PBEsol + Landauer transport gives S substituting for Al at the Σ3 (112)[1-10] symmetric tilt grain boundary in CsCl-type RuAl (4.59 solute atoms per nm²) (remark: the same calculation in r2SCAN missed its lab check on pure metals' clean boundaries; may not be converged) a solute-induced increase in specific grain boundary resistance of 0.314 fΩ m², a RA product of 0.936 fΩ m², a mean reflection coefficient for electrons of 56.1 % and a Landauer–Büttiker conductance per unit area of 0.6000 ×10¹⁵ S/m².
scalar-relativistic Hartree-Fock gives an isolated pair of neutral Ti and Sn atoms (lowest electronic state found, classical scattering by the repulsive part of the potential, by centre-of-mass energy) (remark: not checked against measurements) a transport cross-section σ_tr at E = 100 eV of 4.74 Å², a transport cross-section σ_tr at E = 300 eV of 2.79 Å², a transport cross-section σ_tr at E = 1000 eV of 1.44 Å² and a transport cross-section σ_tr at E = 3000 eV of 0.736 Å².
rev-vdW-DF2 predicts that the dissociation of SiHOCH(CH₂N(CH₃)₂)(CH₃)* into SiOCH(CH₂N(CH₃)₂)(CH₃)* and H* on Ni/Si-terminated NiSi(111) (remark: this method missed its lab check; the surface itself rearranges; the saddle has no imaginary mode on a rigid slab) has an activation energy from the adsorbed reactant of 0.23 eV.
HSE06-D3(BJ)//r2SCAN+rVV10 gives the reaction SnCl* + F* + SiCl4(g) → SnCl2* + SiFCl3(g) at a top Sn atom (originally bonded to 5 O and 1 F) on fluorinated rutile SnO2(110), with 9.3 F per nm² (1.29 nm² cell) (remark: not checked against measurements; a state may be metastable; sensitive to the slab's thickness) a ligand-uptake reaction energy of 1.91 eV.
ωB97M-V//r2SCAN+rVV10 gives bis(tert-butylimido)bis(dimethylamido)molybdenum adsorbed on a full inhibitor layer of acetylacetone (enol) (bound by Hacac + NH2* → C5H7O2* + NH3; 3.4 per nm²) on NH₂/NH-terminated amorphous Si₃N₄ (4.3 NH₂/nm², 4.3 NH/nm²) (1.16 nm² of surface per supercell) (remark: not checked against measurements; crowded by its periodic images; one patch of a glass that a learned potential made; the slab has a lower form) a molecular ΔE_ads (negative for binding) of -0.98 eV.
r2SCAN with HSE06 band edges predicts that Ru incorporated on the Si sublattice in tetragonal GeSi₃ in P4̄m2 (chemically ordered alloy, 1c position with a first shell of 4 Si at a mean radius of 2.36 Å) (remark: a further charge may be stable; this method missed its lab check) has a single stable charge state of the dopant of 0.00 e.
r2SCAN + Boltzmann transport with a constant mean free path predicts that cubic V in Im3̄m (r2SCAN-relaxed structure) (remark: this method missed its lab check) has a low-field Hall coefficient R_0 at T = 295 K of 0.692 ×10⁻¹⁰ m³/C.
PBEsol on r2SCAN geometries predicts that Co diffusion by exchange with a vacancy in hexagonal WC in P6̄m2 (on the C sublattice, in a pair with one C vacancy) (remark: the same calculation in r2SCAN missed its lab check) has an extrinsic diffusion activation energy (fixed vacancy concentration) of 2.18 eV.
r2SCAN+rVV10 gives bis(cyclopentadienyl)cobalt adsorbed on a full inhibitor layer of acetic acid (bound by AcOH + OH* → C2H3O2* + H2O; 0.7 per nm²) on methylated amorphous SiO2 (a model of SiOCH), with 2.8 Si-CH3 and 1.4 OH per nm² (1.45 nm² cell) (remark: one patch of a glass that a learned potential made; the slab may have a lower form) a d_min(C_molecule–H_inhibitor) of 2.64 Å, a vertical distance of the precursor's Co above the undisturbed layer's highest heavy atom of 1.5 Å and a net charge of the adsorbed molecule by Bader charge analysis of 0.02 e.
PBE0-D3(BJ)//ωB97X-D3(BJ) gives gaseous SiF3(OCH2CF3) (name: trifluoro(2,2,2-trifluoroethoxy)silane) (remark: not checked against measurements) an IE_v of 12.27 eV and an adiabatic IE of 11.16 eV.
B3LYP-D4/C-PCM predicts that the Si-O bond-breaking step in PSG wet etching by aqueous HF₂⁻ (cluster model Si(OH)₃-OPO(OH)₂) (associative attack at 1 molar etchant, with 3 more water molecules included explicitly) (remark: this method missed its lab check) has a free energy difference at 25 °C between the two points that fix the ωB97M-V barrier (upper minus lower) of 17.8 kJ/mol.
r2SCAN meta-GGA gives niobium at the Σ19 (116)[11̄0] symmetric tilt boundary of body-centered cubic Mo (Mo-site substitution at the loosest site, GB area per solute 0.61 nm²) (remark: this method missed its lab check) a dopant or impurity segregation energy, bulk Mo substitutional site as zero (negative if trapped) of -0.40 eV.
LAK gives a vacancy on an O site in a stack of (010)-oriented monoclinic HfO₂ between Mo(110) electrodes, enriched by 5.6 O atoms per square nanometre (4-fold Hf-coordinated site in m-HfO₂, 4.4 Å from the electrode's outermost plane at interface 1, 9.4×10¹³ cm⁻²) (remark: one site in one model; not checked against measurements) an E_f at the electrode's E_F (O₂ molecule reference) of 6.52 eV, an energy cost of moving oxygen from this site to an interstitial site deep in the electrode (negative when favourable) of 5.86 eV and a ΔE for O transfer from this site to the nearest interface (negative = exothermic) of 2.71 eV.
RPBE//r2SCAN+rVV10 gives an inhibitor layer of (dimethylamino)trimethylsilane (bound by SiMe3(NMe2) → SiC3H9* + C2H6N*) on O-precovered W(110) (θ = 0.5 ML, threefold hollows, 2×1 structure) (1.70 nm² of surface per supercell) (remark: r2SCAN+rVV10 missed its lab check on layers' densities and losses; sensitive to the site) an incremental reaction energy per molecule from 0 to 0.6 molecules per nm² of 0.16 eV, an incremental reaction energy per molecule from 0.6 to 1.2 molecules per nm² of 0.70 eV and an incremental reaction energy per molecule from 1.2 to 1.8 molecules per nm² of 2.60 eV.
ωB97X-D3(BJ) gives the gas-phase reaction Mo(CO)5 + SiH3OH → MoH(OSiH3)(CO)5 (second reactant: a molecular model of a lone silanol, in its smallest model; surface modeled: silica) a Hirshfeld partial charge on the Mo atom of the first reactant of 0.27 e, a H–O interatomic distance for the bond undergoing reaction in the second reactant of 0.96 Å and a MBO(H–O) for the reacting bond in the second reactant of 0.94.
r2SCAN molecular dynamics predicts that one impact of a neutral 15 eV Ar atom on Br-terminated Si(100)-(2×1) (one Br per dimer atom) (incident along the normal, aimed at a point 0.1 Å from the middle of the widest gap between the top atoms, on a line that passes 1.90 Å from Si 1.2 Å below the top and 0.15 Å from Si 2.5 Å below the top, slab at 0 K) (remark: not checked against measurements; a longer run might end differently; one trajectory, not a mean) has a relaxed depth of the Ar that stays (below the host's highest atom, negative above it) of -4.8 Å, a distance from the Ar that stays to the nearest Br atom (after relaxing) of 3.83 Å and a number of the slab's bonds left broken (between the atoms that remain, after relaxing) of 0.00.